{"compound": "reactant complex of the gas-phase abstraction TaH3Cp2 + Br → TaH2Cp2 + HBr", "system": "doublet", "method": "PW6B95-D3(BJ)//ωB97X-D3(BJ)", "remark": "not checked against measurements; strong spin-orbit coupling is left out", "enthalpy relative to the separated reactants at 298 K [kJ/mol]": 2.5}
{"compound": "intermediate in the gas-phase exchange of ligands between NbF5 and In(CH3)3 to give Nb(CH3)F4 and In(CH3)2F", "system": "singlet, with both the old and the new bonds", "method": "r²SCAN-D4//ωB97X-D3(BJ)", "remark": "not checked against measurements", "enthalpy relative to the separated reactants at 298 K [kJ/mol]": -63.9}
{"compound": "product-side complex on the gas-phase ligand-exchange pathway from Al(CH3)2Cl + SiH2I2 to Al(CH3)ClI + SiH2ICH3", "system": "singlet", "method": "PW6B95-D3(BJ)//ωB97X-D3(BJ)", "remark": "not checked against measurements", "enthalpy relative to the separated reactants at 298 K [kJ/mol]": -122.5}
{"compound": "prereaction complex for gas-phase formation of InF3 and CH4 from In(CH3)F2 and HF by protonolysis", "system": "singlet", "method": "r²SCAN-D4//ωB97X-D3(BJ)", "remark": "not checked against measurements", "enthalpy relative to the separated reactants at 298 K [kJ/mol]": -69.3}